Within DFT-HSE06, Ga2Al2GeO8 [C2/m, monoclinic] is found to have a calculated lowest direct bandgap of 5.02 eV and a calculated band gap with SOC of 4.97 eV.

Fr2TlGdF6 [Fm-3m, cubic] was studied in DFT-HSE06, where its calculated lowest direct bandgap equals 6.11 eV and its calculated band gap with SOC equals 5.61 eV.